Calculated properties

Q: What does r²SCAN give for Y2MgSnO6 (space group P21/c)?
A: The magnetic moment is 0.0 μ_B/atom.

Task: estimate the r²SCAN result for Al4GeC2 (space group P2_1, no. 4).
Answer: magnetic moment 0.0 μ_B/atom

Q: What does r²SCAN+rVV10 give for SnGeO (space group P6_3mc, no. 186)?
A: The magnetic moment is 0.0 μ_B/atom.

Task: estimate the r²SCAN result for Ge5SiO12 (space group P-1, no. 2).
Answer: magnetic moment 0.0 μ_B/atom

Task: estimate the r²SCAN+rVV10 result for CrP2N5 (space group P-1, no. 2) (remark: the magnetic order is undecided).
Answer: magnetic moment 0.2 μ_B/atom

Q: What does r²SCAN+rVV10 give for ScOs2As (space group Fm-3m, no. 225)?
A: The magnetic moment is 0.0 μ_B/atom.

Q: What does HSE give for CdZn3Si4As8 (space group P1)?
A: The magnetic moment is 0.0 μ_B/atom.

Task: estimate the r²SCAN+rVV10 result for SnGe2O5 (space group Cmmm, no. 65).
Answer: magnetic moment 0.0 μ_B/atom

Task: estimate the optB86b-vdW result for Ga2GeSi2Te3 (space group R3m).
Answer: magnetic moment 0.0 μ_B/atom

Q: What does r²SCAN+rVV10 give for Rb2NaScBr6 (space group Fm-3m, no. 225)?
A: The magnetic moment is 0.0 μ_B/atom.

Q: What does r²SCAN+rVV10 give for YNiTiS5 (space group R3, no. 146) (remark: the magnetic order is undecided)?
A: The magnetic moment is 0.0 μ_B/atom.

Q: What does r²SCAN+U give for ZnPdV2O6 (space group P1, no. 1) (remark: the magnetic order is undecided)?
A: The magnetic moment is 0.1 μ_B/atom.

Task: estimate the r²SCAN result for MnAlN2 (space group I-42d, no. 122) (remark: the magnetic order is undecided).
Answer: magnetic moment 0.0 μ_B/atom

Task: estimate the r²SCANh result for BiTa7O19 (space group P-6c2, no. 188).
Answer: magnetic moment 0.0 μ_B/atom

Task: estimate the r²SCAN result for Y2RuO6 (space group Pbca, no. 61).
Answer: magnetic moment 0.0 μ_B/atom

Q: What does r²SCAN+rVV10 give for Ti2AuZnSb3 (space group P4/mbm, no. 127)?
A: The magnetic moment is 0.0 μ_B/atom.

Q: What does r²SCAN+rVV10 give for Bi2ZrO5 (space group R-3m, no. 166)?
A: The magnetic moment is 0.0 μ_B/atom.

Task: estimate the r²SCAN result for Co2Ni3 (space group I4/mmm, no. 139).
Answer: magnetic moment 1.2 μ_B/atom

Q: What does r²SCAN+rVV10 give for Y2C3Sb (space group P-1, no. 2)?
A: The magnetic moment is 0.0 μ_B/atom.

Task: estimate the r²SCAN+rVV10 result for Ga2Sn2O5 (space group C2/c, no. 15).
Answer: magnetic moment 0.0 μ_B/atom

Q: What does r²SCAN+rVV10 give for Mn2VS3 (space group Cm, no. 8)?
A: The magnetic moment is 0.0 μ_B/atom.

Q: What does r²SCAN give for Ti3NbC4 (space group Cmmm, no. 65)?
A: The magnetic moment is 0.0 μ_B/atom.

Q: What does r²SCAN+rVV10 give for NaPtIn2 (space group Fm-3m, no. 225)?
A: The magnetic moment is 0.0 μ_B/atom.

Task: estimate the r²SCAN+rVV10 result for silicon disulfide (SiS2) (space group Fd-3m, no. 227).
Answer: magnetic moment 0.0 μ_B/atom

Task: estimate the r²SCAN+U result for CuNiHfO4 (space group Pc, no. 7).
Answer: magnetic moment 0.0 μ_B/atom

Q: What does r²SCAN+rVV10 give for MgNiFeSnSe4 (space group Pmm2, no. 25) (remark: the magnetic order is undecided)?
A: The magnetic moment is 0.0 μ_B/atom.

Task: estimate the r²SCAN result for FrRb2NaRu2O8 (space group P-3m1).
Answer: magnetic moment 0.0 μ_B/atom

Task: estimate the r²SCAN result for ZrTi2N4 (space group C2/m, no. 12).
Answer: magnetic moment 0.0 μ_B/atom

Task: estimate the r²SCAN+rVV10 result for Sn3NbTe5 (space group Cmcm).
Answer: magnetic moment 0.0 μ_B/atom

Task: estimate the r²SCAN result for Cs2TlGaO4 (space group I-4, no. 82).
Answer: magnetic moment 0.0 μ_B/atom

Q: What does r²SCAN give for Pt2NiIn (space group P4/mmm, no. 123) (remark: the magnetic order is undecided)?
A: The magnetic moment is 0.0 μ_B/atom.

Q: What does r²SCAN give for VWCr2 (space group Fm-3m)?
A: The magnetic moment is 0.2 μ_B/atom.